DFT results

SrTa3O6 [No. 71] by r2SCAN → visible light transmittance of a film 200 nm thick 4 %, negative of the ratio of the real to the imaginary part of the permittivity at 555 nm 0.00, optical reflectivity at a wavelength of 555 nm 16 %, polarization contrast in reflectance at 555 nm 8 points